Calculated properties

Task: estimate the r2SCAN+rVV10 result for a short-circuited SrRuO3/PbTiO3/SrRuO3 (001) capacitor with a tetragonal P4mm film and RuO2-terminated electrodes (21 cation planes thick, ending in PbO, cubic perovskite SrRuO3 strained to fit the film, abrupt single-domain model, planes counted from the interface that the polarization points away from) (remark: not checked against measurements).
Answer: cation ⟨q_Bader⟩ in cation layer 19 1.43 e, cation ⟨q_Bader⟩ in cation layer 20 2.29 e and cation ⟨q_Bader⟩ in cation layer 21 1.43 e